DFT results

With rev-vdW-DF2, we obtain for the elementary step RhF4* + * → RhF3* + F* on Rh(111) a Rh-F distance in the transition state (breaking bond) of 2.50 Å, a magnitude of the transition state's imaginary frequency (rigid slab) of 141 cm-1, a net Bader charge on the adsorbate in the transition state of -1.22 e and a zero-point correction to the forward barrier of -0.02 eV.
With rev-vdW-DF2, we obtain for RhF3* -> RhF2* + F* on RhSi(011) with the MnP structure, Si-terminated, in the b < a < c setting (remark: a reactant or product has no intact minimum; further bonds break past the saddle) a Rh-F distance in the transition state (breaking bond) of 2.26 Å, a magnitude of the transition state's imaginary frequency (rigid slab) of 162 cm-1, a net Bader charge on the adsorbate in the transition state of -1.68 e and a zero-point correction to the forward barrier of -0.02 eV.